DFT results

orthorhombic HfZrBi (Pnma, orthorhombic) by DFT (r2SCAN) → Drude plasma frequency 2.77 eV, RMS Fermi velocity 3.51 ×10⁵ m/s, figure of merit ρ_0λ 23.7 ×10⁻¹⁶ Ω m², lowest free-carrier plasma energy 2.34 eV, Drude plasma energy (maximum over directions) 3.22 eV, best-axis ρλ 17.9 ×10⁻¹⁶ Ω m²